formula  symmetry  case  theory  result  experiment
palladium  Fm-3m  non-spin-polarized  DFT-r2SCAN  calculated density 11.84 g/cm³; cohesive energy (E_coh) 4.09 eV/atom; electronic density of states at the Fermi level N(EF) 2.314 per eV per atom  Pd (cubic, Fm-3m): density = 12.02 g/cm³ (293 K); Pd (fcc, Fm-3m): cohesive energy = 378.2 kJ/mol, or 3.92 eV per atom (heat of sublimation)
Fe3NiAl4  P4/mmm  (301) surface  DFT-r2SCAN  E_vac − EF 4.44 eV  -
GeSb₈Te  Cm  -  r2SCAN+D4  calculated density 6.45 g/cm³; E_hull (compound itself excluded from the hull) 35 meV/atom; electronic density of states at the Fermi level N(EF) 0.04 per eV per atom  -
Sc₃Ni₂Zn  Fd-3m  -  DFT-r2SCAN  calculated density 5.31 g/cm³; E_hull (compound itself excluded from the hull) 62 meV/atom; cohesive energy (E_coh) 4.20 eV/atom; electronic density of states at the Fermi level N(EF) 0.92 per eV per atom  -
CuMg₂BS₄  Pmn2₁  -  DFT-r2SCAN  net magnetization 0.00 μ_B/atom  -
Pd₉Au₂Hg₂SnSb₂  Cmmm  -  DFT-r2SCAN  V/N 17.9 Å³/atom  -
CsIn₃Br₆  Pnnm  (110) surface  r2SCAN+rVV10  specific surface energy 0.19 J m-2  -
Rh₆Sn₅B₂  P-62m  -  DFT-r2SCAN  net magnetization 0.00 μ_B/atom  -
Sc2MgCu2  P4/mbm  (310) surface  DFT-r2SCAN  E_vac − EF 3.82 eV  -
FeSbO₃  R-3  -  r2SCAN+U  G-modulus 21 GPa; elastic modulus (E) 51 GPa  -
Hf₅N₆  P-3m1  -  DFT-r2SCAN  G-modulus 96 GPa; elastic modulus (E) 254 GPa  -
Nb₁₂BeAl₄SiC₆  P-6  -  DFT-r2SCAN  heat of formation -0.55 eV/atom  -